orthorhombic vanadium gallium carbide (V5GaC2) (Amm2), non-spin-polarized | r2SCAN | volume per atom: 12 Å³/atom
LiMnO4·3H2O (P63mc), (30-31) surface, no spin | r2SCAN (remark: may be polar) | surface formation energy: 0.2 J m⁻²
Cu3SiO4 (P4/n) | r2SCAN+U+rVV10 | bulk elastic modulus: 144 GPa
(11-23)-oriented rhombohedral intermetallic Ca2Pd3Cu surface (R-3m) | r2SCAN | surface formation energy: 1.1 J m⁻²